At the PBE level, ordered In0.8Ga0.2Bi [R3m] (+2.25% (0001) biaxial strain, out-of-plane dimension fixed) shows a mean NN distance of 2.955 Å, a shortest Bi–neighbor distance in the first coordination shell of 2.827 Å and a maximum first-shell Bi–neighbour separation r_max of 2.999 Å.
At the PBEsol level, Cd2STe [P3m1] (+1% uniaxial strain along [11-20], other dimensions held) shows a mean NN distance of 2.630 Å, a shortest Cd–neighbor distance in the first coordination shell of 2.523 Å and a maximum first-shell Cd–neighbour separation r_max of 2.833 Å.
According to PBE+D3(BJ), Pt1 Se4 Sn1 [P-3m1] (+1.5% uniaxial deformation along [11-20], cell otherwise fixed) has a mean NN distance of 2.630 Å, a shortest Se–neighbor distance in the first coordination shell of 2.537 Å and a maximum first-shell Se–neighbour separation r_max of 2.742 Å.
According to PBEsol, Ni3 Pb2 Pt3 [P-4m2] (fixed Pt3Ni3Sb2 cell) has a mean NN distance of 2.708 Å and a ⟨d⟩ from the Pb site to its 12 NNs of 2.741 Å.
At the PBE level, Rh [Fm-3m] (remark: doubtful) shows a mean NN distance of 2.708 Å.
At the PBEsol level, a 2D sheet of ordered ReSeS0.5Te0.5 shows a mean NN distance of 2.466 Å, a thickness between the outermost atoms of 3.536 Å, a lattice constant a of 3.134 Å, a lattice constant b of 5.936 Å and a ⟨d⟩ from the Re site to its 6 NNs of 2.542 Å.
At the PBEsol level, a 2D sheet of Br6 Sn1 Zn1 (fixed ZnGeBr6 cell) shows a mean NN distance of 2.589 Å, a thickness between the outermost atoms of 3.055 Å and a ⟨d⟩ from the Sn site to its 6 NNs of 2.616 Å.
According to PBEsol, a 2D sheet of Cd1 Cu3 O4 has a mean NN distance of 1.932 Å, a thickness between the outermost atoms of 1.069 Å, a lattice constant a of 3.907 Å, a lattice constant b of 7.814 Å and a ⟨d⟩ from the Cu site to its 4 NNs of 1.945 Å.
According to PBEsol, B3 P4 Sb1 [P-4m2] (fixed B3AlP4 cell) has a mean NN distance of 2.007 Å and a ⟨d⟩ from the Sb site to its 4 NNs of 2.514 Å.
At the PBE level, Co5 Ge2 Ru3 Si2 [Pmm2] (fixed Co5Ni3Si2Ge2 cell) shows a mean NN distance of 2.307 Å and a d_avg (Ru site to first-shell neighbours) of 2.599 Å.
At the PBE level, Al2 P1 Y1 [P6_222] (fixed LaAl2P cell) shows a mean NN distance of 2.657 Å and a ⟨d⟩ from the Y site to its 12 NNs of 3.351 Å.
According to PBEsol, ordered Ta0.5Nb0.5N [Imm2] (-3% (100) biaxial strain, out-of-plane dimension fixed) has a mean NN distance of 2.159 Å, a shortest N–neighbor distance in the first coordination shell of 2.159 Å and a maximum first-shell N–neighbour separation r_max of 2.176 Å.
According to LDA, TiVSi4 [F222] (on the lattice of TiNbSi4) has a mean NN distance of 2.530 Å and a ⟨d⟩ from the V site to its 10 NNs of 2.665 Å.
According to PBEsol, Cr1 Mo1 N2 [Cm] (remark: doubtful: the cells may differ in a second way, such as a distortion that only some of them made, so their differences needn't come from the stated change) has a mean NN distance of 2.038 Å, a shortest Mo–neighbor distance in the first coordination shell of 2.035 Å and a maximum first-shell Mo–neighbour separation r_max of 2.186 Å.
At the PBE level, Co1 Ga5 Lu1 [P4/mmm] (-3% uniaxial deformation along [001], cell otherwise fixed) shows a mean NN distance of 2.581 Å, a shortest Co–neighbor distance in the first coordination shell of 2.452 Å and a maximum first-shell Co–neighbour separation r_max of 2.452 Å.
According to PBE, Ba2YTi3O8 [P4/mmm] (+3% shear strain between [001] and [100]) has a mean NN distance of 2.131 Å, a shortest Ti–neighbor distance in the first coordination shell of 1.961 Å and a maximum first-shell Ti–neighbour separation r_max of 2.109 Å.